SnGeC<sub>3</sub>Si<sub>7</sub> in Cm
functional: PET-OMat-S (machine-learned potential)
S-wave velocity of the polycrystalline material: 3.904 km s⁻¹
Debye temperature derived from elastic moduli: 518.7 K

ordered Cd<sub>0.6</sub>Zn<sub>0.4</sub>Se<sub>0.2</sub>Te<sub>0.1</sub>S<sub>0.7</sub> in Pm
functional: MACE-MPA-0 (machine-learned potential)
S-wave velocity of the polycrystalline material: 1.853 km s⁻¹
Debye temperature derived from elastic moduli: 211.0 K